First-principles data

When a neutral missing silicon atom in V2SiO4 (space group Imma) is calculated with DFT-r2SCAN, the change in net spin moment caused by a single vacancy is 0.29 μB.

When CuYTe2 (space group P3m1) is calculated with DD-RSH-CAM with spin-orbit coupling, the calculated lowest direct band-to-band transition energy minus band gap in DD-RSH-CAM is 1.02 eV.